crystal & space group & method & electric field gradient V$_{zz}$ at the Zn site [10²¹ V/m²] & zinc quadrupole asymmetry parameter & highest ν$_{NQR}$ of ⁶⁷Zn [MHz] & ⁶⁷Zn QCC [MHz] \\
\hline
HfZn3 & Pm-3m & r²SCAN+rVV10 & 4.86 & 0.00 & 4.30 & 14.34 \\